Computed values

ZnGe2HfO5 [P3m1]; rVV10; heat of formation: -1.86 eV/atom
HfZrPtP [P21/m]; MACE-MPA-0 (machine-learned potential); heat of formation: -1.13 eV/atom
Ge5Si3 [Pm, no. 6]; PET-MAD-S 1.6 (machine-learned potential); heat of formation: 0.02 eV/atom
NbWRu2O8 [P2/m, no. 10]; PBE; heat of formation: -1.67 eV/atom
Y2InGaO6 [P-6m2, no. 187]; LDA (remark: doubtful: it includes the strain energy of another functional's geometry); heat of formation: -3.01 eV/atom
Sn3Se2Te [P-3m1, no. 164]; PET-OMat-S (machine-learned potential); heat of formation: -0.39 eV/atom
HgMg3S2Se2 [P3m1, no. 156]; PBEsol; heat of formation: -1.00 eV/atom
Ca2SeTe [P-6m2, no. 187]; PET-OMat-S (machine-learned potential); heat of formation: -1.76 eV/atom